Compound & System & Method & Remark & Result \\
\hline
perovskite LaLuO3 & (001) film at +1% biaxial strain, space group P21/m, pseudocubic axes a ≤ b, single domain at 0 K and fixed strain & LDA & not checked against measurements & out-of-plane dielectric constant between fields of ±1 MV/cm 26.1; induced out-of-plane polarisation at a field of 1 MV/cm 2.22 μC/cm2; energy-storage density W at 1 MV/cm normal to the film 1.12 J/cm³ \\
Be-doped rutile TiO$_{2}$ with 1 Be replacing Ti and 2 interstitial H per 8 formula units & configuration: lowest energy found, geometry: stress-free, space group: P1, axes: ideal rutile with a ≤ b, single domain, 0 K, fixed strain & LDA & the same calculation in r2SCAN+rVV10 missed its lab check; the rutile cell is partly reconstructed; the cell is polar, so this may be a frozen ferroelectric's response; undoped rutile TiO2 comes out much too soft & b-axis relative permittivity between −1 and +1 MV/cm 65.6; induced polarisation along the b axis at 1 MV/cm, in the stiffer sense 5.54 μC/cm2; stored energy density ∫E dP from 0 to 1 MV/cm along b, on the stiffer side of the P–E curve 2.74 J/cm³; b-axis polarization induced by a 1 MV/cm field of the softer polarity 5.90 μC/cm2; stored energy density at 1 MV/cm along the b axis for the softer field polarity 2.99 J/cm³ \\
perovskite-type SrTiO$_{3}$ & (111) film clamped to the lattice of CaRuO3, space group P-1, pseudocubic axes a ≤ b ≤ c, single domain at 0 K and fixed strain & LDA & the same calculation in r2SCAN+rVV10 missed its lab check; omits the quantum motion that keeps real SrTiO3 non-polar & out-of-plane dielectric constant between fields of ±1 MV/cm 173; induced out-of-plane polarisation at a field of 1 MV/cm 15.27 μC/cm2; energy-storage density W at 1 MV/cm normal to the film 6.83 J/cm³ \\
perovskite BaSnO3 & (001) film at -1% biaxial strain, space group P4/mmm, pseudocubic axes a ≤ b, single domain at 0 K and fixed strain & r²SCAN+rVV10 with PBEsol's Born charges and ε∞ & not checked against measurements; functionals give different space groups & out-of-plane dielectric constant between fields of ±1 MV/cm 19.3; induced out-of-plane polarisation at a field of 1 MV/cm 1.62 μC/cm2; energy-storage density W at 1 MV/cm normal to the film 0.81 J/cm³ \\
Sr$_{2}$TiO$_{4}$:Hf (Ruddlesden-Popper structure, 2 Hf in place of Ti per 4 f.u.) & lowest arrangement found, stress-free, space group P21/c, the ideal Ruddlesden-Popper cell's axes a ≤ b, single domain at 0 K and fixed strain & PBEsol & the same calculation in r2SCAN+rVV10 missed its lab check & b-axis relative permittivity between −1 and +1 MV/cm 38.0; b-axis polarisation at 1 MV/cm relative to zero field 3.28 μC/cm2; ESD at 1 MV/cm along b 1.63 J/cm³ \\
a (111) superlattice of perovskite SrTiO3 and SrHfO3 & 1 and 3 cation planes in turn, stress-free, space group P21/c, pseudocubic axes a ≤ b ≤ c, single domain at 0 K and fixed strain & LDA & not checked against measurements; omits the quantum motion that keeps real SrTiO3 non-polar & dielectric constant perpendicular to the layers from a finite difference between ±1 MV/cm 36.6; induced polarization perpendicular to the layers at E = 1 MV/cm 3.16 μC/cm2; stored energy density at an out-of-plane field of 1 MV/cm 1.57 J/cm³ \\
(K, Ta) co-doped Ruddlesden-Popper Sr$_{2}$TiO$_{4}$ (2 K on Sr sites and 2 Ta on Ti sites per 4 formula units) & lowest arrangement found, stress-free, space group P4mm, the ideal Ruddlesden-Popper cell's axes a ≤ b, single domain at 0 K and fixed strain & r²SCAN+rVV10 with PBEsol's Born charges and ε∞ & this method missed its lab check; functionals disagree on whether it's polar; the cell is polar, so this may be a frozen ferroelectric's response & b-axis relative permittivity between −1 and +1 MV/cm 87.2; b-axis polarisation at 1 MV/cm relative to zero field 7.63 μC/cm2; ESD at 1 MV/cm along b 3.15 J/cm³ \\
rutile cell of 16 TiO$_{2}$ formula units in which hafnium replaces 1 of the titanium atoms & stress-free, space group Fmmm, the ideal rutile cell's axes a ≤ b, single domain at 0 K and fixed strain & r²SCAN+rVV10 with PBEsol's Born charges and ε∞ & this method missed its lab check; functionals disagree on whether it's polar; undoped rutile TiO2 comes out much too soft & b-axis relative permittivity between −1 and +1 MV/cm 227; b-axis polarisation at 1 MV/cm relative to zero field 19.98 μC/cm2; ESD at 1 MV/cm along b 7.45 J/cm³ \\
rutile TiO2 with 1 Zr for Ti in 8 formula units & (110) film clamped to the lattice of SnO2, space group Cm, the ideal rutile cell's axes a ≤ b, single domain at 0 K and fixed strain & LDA & the same calculation in r2SCAN+rVV10 missed its lab check; functionals give different space groups; for one orientation of the dopants; the cell is polar, so this may be a frozen ferroelectric's response; undoped rutile TiO2 comes out much too soft & out-of-plane dielectric constant between fields of ±1 MV/cm 78.8; induced out-of-plane polarisation at a field of 1 MV/cm 6.89 μC/cm2; energy-storage density W at 1 MV/cm normal to the film 3.19 J/cm³ \\
rocksalt MgO with 4 Mg replaced by Be in a supercell of 16 formula units & one quasi-random cell, (001) film at -2% biaxial strain, space group P1, pseudocubic axes a ≤ b, single domain at 0 K and fixed strain & LDA & not checked against measurements; r2SCAN+rVV10 misses the rise in permittivity seen in real (Be,Mg)O films & out-of-plane dielectric constant between fields of ±1 MV/cm 11.8; induced out-of-plane polarisation at a field of 1 MV/cm 0.95 μC/cm2; energy-storage density W at 1 MV/cm normal to the film 0.48 J/cm³ \\
perovskite SrTiO3 with 1 Bi for Sr and 1 Li for Sr in 8 formula units & lowest arrangement found, stress-free, space group P4mm, pseudocubic axes a ≤ b ≤ c, single domain at 0 K and fixed strain & r²SCAN+rVV10 with PBEsol's Born charges and ε∞ & this method missed its lab check; the cell is polar, so this may be a frozen ferroelectric's response; omits the quantum motion that keeps real SrTiO3 non-polar & b-axis relative permittivity between −1 and +1 MV/cm 91.2; b-axis polarisation at 1 MV/cm relative to zero field 7.99 μC/cm2; ESD at 1 MV/cm along b 3.84 J/cm³ \\
rutile TiO2 with 2 Al for Ti and 1 O vacancy in 8 formula units & lowest arrangement found, (001) film at +1% biaxial strain, space group Cm, the ideal rutile cell's axes a ≤ b, single domain at 0 K and fixed strain & PBEsol & the same calculation in r2SCAN+rVV10 missed its lab check; undoped rutile TiO2 comes out much too soft & out-of-plane dielectric constant between fields of ±1 MV/cm 80.1; P$_{ind}$ normal to the film (E = 1 MV/cm, stiffer sense) 6.56 μC/cm2; out-of-plane energy storage density at 1 MV/cm (stiffer polarity) 3.17 J/cm³ \\
Ga-doped rutile TiO$_{2}$ with 1 Ga replacing Ti and 1 interstitial H per 8 formula units & configuration: lowest energy found, geometry: stress-free, space group: P1, axes: ideal rutile with a ≤ b, single domain, 0 K, fixed strain & LDA & the same calculation in r2SCAN+rVV10 missed its lab check; undoped rutile TiO2 comes out much too soft & b-axis relative permittivity between −1 and +1 MV/cm 108; induced polarisation along the b axis at 1 MV/cm, in the stiffer sense 9.00 μC/cm2; stored energy density ∫E dP from 0 to 1 MV/cm along b, on the stiffer side of the P–E curve 4.24 J/cm³; b-axis polarization induced by a 1 MV/cm field of the softer polarity 9.94 μC/cm2; stored energy density at 1 MV/cm along the b axis for the softer field polarity 4.85 J/cm³ \\
rutile TiO$_{2}$ with 2 Y_Ti and 1 V_O per 8-f.u. cell & (110) film commensurately strained to a MoO$_{2}$ substrate, minimum-energy configuration among those examined, C2, ideal rutile axes ordered a ≤ b, single domain, 0 K, all strains held constant & LDA & the same calculation in r2SCAN+rVV10 missed its lab check; the rutile cell is partly reconstructed; functionals give different space groups; for one orientation of the dopants; undoped rutile TiO2 comes out much too soft & out-of-plane dielectric constant between fields of ±1 MV/cm 10.1; P$_{ind}$ normal to the film (E = 1 MV/cm, stiffer sense) 0.81 μC/cm2; out-of-plane energy storage density at 1 MV/cm (stiffer polarity) 0.40 J/cm³ \\
perovskite-type CaTiO$_{3}$ & epitaxial (001) film, in-plane biaxial strain of 0%, orthorhombic Pnma, pseudocubic a ≤ b, monodomain, 0 K, strain held fixed & r²SCAN+rVV10 with PBEsol's Born charges and ε∞ & this method missed its lab check; r2SCAN+rVV10 overestimates undoped CaTiO3's permittivity & out-of-plane dielectric constant between fields of ±1 MV/cm 189; induced out-of-plane polarisation at a field of 1 MV/cm 16.65 μC/cm2; energy-storage density W at 1 MV/cm normal to the film 5.77 J/cm³ \\
rutile TiO2 with 1 Ge for Ti in 8 formula units & (101) film clamped to the lattice of SnO2, space group P1, the ideal rutile cell's axes, single domain at 0 K and fixed strain & PBEsol & the same calculation in r2SCAN+rVV10 missed its lab check; the cell is polar, so this may be a frozen ferroelectric's response; undoped rutile TiO2 comes out much too soft & out-of-plane dielectric constant between fields of ±1 MV/cm 67.5; P$_{ind}$ normal to the film (E = 1 MV/cm, stiffer sense) 5.82 μC/cm2; out-of-plane energy storage density at 1 MV/cm (stiffer polarity) 2.89 J/cm³ \\
Sr-site-substituted SrTiO$_{3}$ in the perovskite structure (4 Ba per 8 f.u.) & one quasi-random cell, (111) film at +2% biaxial strain, space group Cc, pseudocubic axes a ≤ b ≤ c, single domain at 0 K and fixed strain & PBEsol & the same calculation in r2SCAN+rVV10 missed its lab check; for one orientation of the dopants; the cell is polar, so this may be a frozen ferroelectric's response; omits the quantum motion that keeps real SrTiO3 non-polar & out-of-plane dielectric constant between fields of ±1 MV/cm 58.0; P$_{ind}$ normal to the film (E = 1 MV/cm, stiffer sense) 4.98 μC/cm2; out-of-plane energy storage density at 1 MV/cm (stiffer polarity) 2.47 J/cm³ \\
SrTiO$_{3}$–BaTiO$_{3}$ perovskite superlattice with (001) orientation & 1 and 3 cation planes in turn, stress-free, space group Cm, pseudocubic axes a ≤ b, single domain at 0 K and fixed strain & LDA & the same calculation in r2SCAN+rVV10 missed its lab check; seems to include a switch that may be irreversible; the cell is polar, so this may be a frozen ferroelectric's response; omits the quantum motion that keeps real SrTiO3 non-polar & dielectric constant perpendicular to the layers from a finite difference between ±1 MV/cm 252; polarization induced by 1 MV/cm (normal to the layers, in the stiffer sense) 7.50 μC/cm²; energy density stored at 1 MV/cm (normal to the layers, in the stiffer sense) 3.26 J/cm³; polarization induced by 1 MV/cm (normal to the layers, in the softer sense) 36.97 μC/cm²; energy density stored at 1 MV/cm (normal to the layers, in the softer sense) 2.90 J/cm³ \\
rutile cell of 8 TiO$_{2}$ formula units in which tin replaces 4 of the titanium atoms & one special quasirandom structure, stress-free, Cm, axes referred to ideal rutile with a ≤ b, single-domain state at 0 K, strain held fixed & LDA & the same calculation in r2SCAN+rVV10 missed its lab check; the cell is polar, so this may be a frozen ferroelectric's response; undoped rutile TiO2 comes out much too soft & ε$_{r}$ along c between E = −1 and +1 MV/cm 41.7; induced polarization at 1 MV/cm in the stiffer direction along the c axis 3.60 μC/cm2; U$_{stored}$ (1 MV/cm, E ∥ c, stiffer polarity) 1.79 J/cm³; ΔP$_{c}$ at 1 MV/cm (E ∥ c, softer sense) 3.61 μC/cm2; ESD at 1 MV/cm (along c, softer polarity) 1.80 J/cm³ \\
anatase TiO$_{2}$:W,N (1 W replacing Ti, 2 N replacing O, 8-formula-unit cell) & Cm symmetry, lowest in energy of the configurations tested, zero-stress cell, axes as in ideal anatase (a ≤ b), single domain at constant strain and 0 K & r²SCAN+rVV10 with PBEsol's Born charges and ε∞ & this method missed its lab check & b-axis relative permittivity between −1 and +1 MV/cm 56.4; induced polarisation along the b axis at 1 MV/cm, in the stiffer sense 4.64 μC/cm2; stored energy density ∫E dP from 0 to 1 MV/cm along b, on the stiffer side of the P–E curve 2.27 J/cm³; b-axis polarization induced by a 1 MV/cm field of the softer polarity 5.18 μC/cm2; stored energy density at 1 MV/cm along the b axis for the softer field polarity 2.63 J/cm³ \\
perovskite CaTiO3 with 1 Nb for Ti and 1 N for O in 8 formula units & lowest arrangement found, stress-free, space group P1, pseudocubic axes a ≤ b ≤ c, single domain at 0 K and fixed strain & LDA & the same calculation in r2SCAN+rVV10 missed its lab check; functionals disagree on how polar it is; the cell is polar, so this may be a frozen ferroelectric's response; r2SCAN+rVV10 overestimates undoped CaTiO3's permittivity & large-signal ε$_{r}$ (E ∥ a, ±1 MV/cm) 127; a-axis polarisation induced by a field of 1 MV/cm in the less polarisable sense 9.25 μC/cm2; volumetric energy density on charging to 1 MV cm⁻¹ in the dielectrically stiffer sense along a 4.17 J/cm³; P$_{ind}$ at 1 MV/cm along the more polarizable of +a and −a 13.05 μC/cm2; energy storage density (ESD) at 1 MV/cm in the softer of the ±a directions 6.41 J/cm³ \\
Ruddlesden-Popper Sr5Ti4O13 & (001) film at +3% biaxial strain, space group Cmc21, the ideal Ruddlesden-Popper cell's axes a ≤ b, single domain at 0 K and fixed strain & r²SCAN+rVV10 with PBEsol's Born charges and ε∞ & this method missed its lab check; the cell is polar, so this may be a frozen ferroelectric's response & out-of-plane dielectric constant between fields of ±1 MV/cm 29.9; induced out-of-plane polarisation at a field of 1 MV/cm 2.56 μC/cm2; energy-storage density W at 1 MV/cm normal to the film 1.28 J/cm³ \\
TiO$_{2}$ (rutile) & film orientation (111), coherent with RuO$_{2}$ substrate, space group Cm (No. 8), ideal rutile basis with a ≤ b, single domain, temperature 0 K, constant strain & LDA & the same calculation in r2SCAN+rVV10 missed its lab check; its symmetry isn't settled; undoped rutile TiO2 comes out much too soft & out-of-plane dielectric constant between fields of ±1 MV/cm 316; P$_{ind}$ normal to the film (E = 1 MV/cm, stiffer sense) 27.91 μC/cm2; out-of-plane energy storage density at 1 MV/cm (stiffer polarity) 13.85 J/cm³ \\
perovskite-type SrTiO$_{3}$ & monodomain P$\bar{1}$ phase under (111) epitaxial strain of -2%, referred to pseudocubic axes a ≤ b ≤ c, fixed-strain response at 0 K & PBEsol & the same calculation in r2SCAN+rVV10 missed its lab check; omits the quantum motion that keeps real SrTiO3 non-polar & out-of-plane dielectric constant between fields of ±1 MV/cm 252; induced out-of-plane polarisation at a field of 1 MV/cm 22.24 μC/cm2; energy-storage density W at 1 MV/cm normal to the film 7.36 J/cm³ \\